{"compound": "a-HfO2 (6.7 OH/nm²)", "system": "surface Hf atom (bonded to 6 O, and to F of the adsorbate; 3.0 Å below the adsorbate-free surface's top heavy atom) beside reacted HF (split into F (on Hf) and H (on O)), surface coverage 0.84 nm⁻²", "method": "PBEsol ΔSCF on r²SCAN+rVV10 geometries", "remark": "its lab check passed, but had no case like this; one small patch, and a learned potential made the glass; its calibration, in a metal, may not carry over; other products may be lower; less sure for a transition metal in a compound", "Hf 4f7/2 BE (vs. E_vac of the adsorbate-free surface, one-point calibration to experiment) [eV]": 20.75}